Computed values

EtOH adsorbed on bare Si(100), with buckled dimers (p(2×2)), coverage 0.85 per nm², intact by RPA+rSE@PBEsol//r2SCAN+rVV10 (remark: the same calculation in CCSD(T)-corrected RPA+rSE missed its lab check) => binding energy to the surface (negative if bound) -1.23 eV
amorphous InGaZnO4 (cooled at 270 K/ps), Ga atom (neighbours O at 1.87, 1.92, 1.93, 1.94 and 2.01 Å; nearest metal Ga at 2.79 Å), defect-free, quenched sample 8 by r2SCAN meta-GGA (remark: not checked against measurements; a learned potential made the glass) => initial-state gallium 1s core-electron binding energy minus its mean value in the film without defects -0.29 eV
amorphous SiOCN with 11 at.% H (Si40O40N18C10H14 model), one CH4 molecule, at one cell's bottleneck, in a ring of 7 Si, 2 N and 5 O atoms, centred 1.83 Å from the nearest atom of the undisturbed glass, closest contact H to O 1.96 Å by r2SCAN+rVV10 (remark: the glass is a bond-switching model) => length of the activated jump 7.9 Å, maximum displacement of any glass atom between the initial and final states of the hop 0.4 Å, saddle-point energy of that single hop relative to its higher-energy endpoint (lower-precision settings) 3.38 eV, diffusion barrier of that individual hop from its more stable site, with coarser settings 3.39 eV
GaN (space group P6_3mc), wurtzite structure, in shear on (10-10) along [-12-10], other stresses relaxed by r2SCAN meta-GGA => lowest phonon frequency at 24.5% shear strain (small-supercell wavevectors, translational modes excluded, negative if imaginary) 2.96 THz